Calculated properties

hexagonal Fe2Ga2S5 (P63/mmc) by r2SCAN+rVV10 (remark: not the ground state) -> formation enthalpy -0.70 eV atom⁻¹
orthorhombic CaNiIn4 (Cmcm) by r2SCAN -> formation enthalpy -0.38 eV atom⁻¹
tetragonal Pb4CdS5 (I4/m) by LDA (remark: doubtful: it includes the strain energy of another functional's geometry) -> formation enthalpy -0.58 eV atom⁻¹
tetragonal SnS (P4/nmm) by optB86b-vdW (remark: doubtful: it includes the strain energy of another functional's geometry) -> formation enthalpy -0.59 eV atom⁻¹ [experiment: SnS (Pnma): formation enthalpy = -100 kJ/mol, or -0.518 eV/atom (298 K)]
BaAuGe (P-6m2) by BEEF-vdW (remark: doubtful: it includes the strain energy of another functional's geometry) -> formation enthalpy -0.63 eV atom⁻¹
hexagonal TaWGe (P-62m) by r2SCAN-L -> formation enthalpy -0.09 eV atom⁻¹
monoclinic Hf2VN2 (C2/m) by PBEsol -> formation enthalpy -1.50 eV atom⁻¹
triclinic H3CdSI3 (P1), 2D sheet, 1-layer slab by r2SCAN+rVV10 (remark: doubtful: it includes the strain energy of another functional's geometry) -> formation enthalpy -0.43 eV atom⁻¹